Computed values

isolated neutral He–Ni atom pair, lowest-lying state found, central collision (b = 0), energy in the centre-of-mass frame
functional: scalar-relativistic CCSD(T)
remark: not checked against measurements; less sure, as one determinant describes the pair poorly
distance of closest approach (at 3 eV): 1.175 Å

borophosphosilicate glass with three B and two P to 14 Si (modelled as Si28B6P4O75), one CO molecule, at one cell's lowest site, centred 2.86 Å from the nearest atom of the undisturbed glass, closest contact C to O 2.87 Å, at rest
functional: r²SCAN+rVV10
remark: the glass is a bond-switching model
Bader charge of the molecule: 0.00 e
bond length in the molecule: 1.138 Å
largest displacement of an atom of the glass: 1.05 Å
strain energy of the glass: 0.05 eV
strain energy that stays once the gas is removed: 0.04 eV

gas-phase electron-impact dissociative ionization SiH2ClI + e⁻ → Cl⁺ + SiH2I + 2e⁻
functional: B2GP-PLYP-D3(BJ)//ωB97X-D3(BJ)
remark: not checked against measurements
thermochemical threshold energy at 0 K: 17.40 eV

Si(111), with one OH on each top Si atom, recoil ejection of H from the surface, momentum imparted along the outward normal to H lying 0.01 Å below the uppermost atom and held to the surface by 1 H-O bond, 1.15 nm² surface cell at 0 K
functional: r²SCAN molecular dynamics
remark: this method missed its lab check on differences between elements' cohesive energies
threshold recoil energy: 5.25 eV
ratio of the threshold recoil energy to the frozen-atom removal energy: 1.16

gas-phase reaction WO(OtBu)4 → WO(OH)(OtBu)3 + Me2C=CH2
functional: PBE0-D3(BJ)
remark: not checked against measurements
reaction enthalpy at 298 K: 67.5 kJ/mol
reaction entropy at 298 K and 1 bar: 204 J/(mol K)

the reaction AlH2(hfac)* → AlH2* + hfac* on Rh(111), hfac: hexafluoroacetylacetonate
functional: rev-vdW-DF2
remark: this method missed its lab check; only an estimate, as no saddle converged
activation barrier from the adsorbed reactant: 1.11 eV
energy of the transition state relative to the gas-phase reactant: -1.97 eV

rutile cell of 8 TiO2 formula units with 1 Ti replaced with Sr and 1 O atom removed, most stable configuration found, cell and ions fully relaxed, Cm symmetry
functional: r²SCAN+rVV10
remark: not checked against measurements
share of O in the valence band edge: 0.98
share of Ti in the conduction band edge: 0.92
share of O in the conduction band edge: 0.08

cubic diamond (carbon), Ge–vacancy pair, M_tot = 1 μ_B at q = -1, M_tot = 0 μ_B at q = -2
functional: HISS
remark: this method missed its lab check
transition level above valence band (-1/-2): 2.99 eV
transition level below conduction band (-1/-2): 3.03 eV